Q: What does rev-vdW-DF2 give for the bond-breaking step MoO<sub>2</sub>Br<sub>2</sub>* → MoOBr<sub>2</sub>* + O* on boron-precovered molybdenum (321), 16.2 B nm⁻² (in-plane cell area 1.11 nm²) (remark: the barrier may be too high, as the path starts above the reactants' lowest state; the surface itself rearranges; the layer rearranges into a higher form than its reference, and a lower one may exist; the search may have missed a lower arrangement of the layer; a lower path, on which other bonds change too, may exist; further bonds break past the saddle)?
A: The Mo-O distance in the transition state (breaking bond) is 2.71 Å, the magnitude of the transition state's imaginary frequency (rigid slab) is 168 cm-1, the net Bader charge on the adsorbate in the transition state is -2.83 e and the zero-point correction to the forward barrier is -0.04 eV.